crystal, symmetry, case, functional, remark, magnetic moment per atom [Bohr magnetons per atom]
O4TiV, "Cmmm, orthorhombic", -1.6% biaxial strain in the (100) plane, PBE+U, -, 0.17
BaNiInF7, C2/c, -, PBE+U, -, 0.20
CoF2, P42/mnm, +0.8% biaxial strain in the (001) plane, r²SCAN+rVV10, -, 1.00
L12 Fe3Ni, -, -, DFT-PBEsol, -, 1.86
CrHfN3Zr, "I4mm, tetragonal", -, DFT-PBEsol, -, 0.42
Cl4CuRb2, "Cmce, orthorhombic", -1% biaxial strain in the (001) plane, vdW-DF-cx, -, 0.13
Ruddlesden-Popper F7K3Ni2, -, -, PBE+U, -, 0.00
Al3CoNi2, "P4/mmm, tetragonal", -1% biaxial strain in the (001) plane, WC, -, 0.00
AgMn3N, "P-4m2, tetragonal", -, HSE03, -, 0.00
CoMnTe2, "P-3m1, trigonal", -, DFT-PBEsol, doubtful: it relaxed to a cell whose proportions differ from the given one's by over 8%, 0.76
Ti3VO8, P-4m2, -, rSCAN, -, 0.08
IrO3Ti, "R3c, rhombohedral", at 5 GPa, DFT-PBEsol, -, 0.17